Calculated properties

Q: What does r2SCAN molecular dynamics give for the recoil ejection of AlF from the surface of clean Al(111) + 4.8 F/nm² (kick along the outward normal to the group AlF as a whole, which has 3 Al-F bonds to the surface and whose Al lies 1.63 Å below the highest atom, 0.83 nm² cell at 0 K, one trajectory after a recoil of 9.877 eV)?
A: The peak restoring force on the AlF group is 6.80 eV/Å, the outward normal displacement Δz of AlF at the force maximum is 0.76 Å, the polar angle of the AlF flight direction upon escape from the surface is 6 deg, the lateral center-of-mass kinetic energy of AlF upon detachment from the surface is 0.01 eV, the rovibrational kinetic energy of AlF as it clears the surface is 0.02 eV and the total kinetic energy of the slab atoms at the moment the AlF comes clear is 3.91 eV.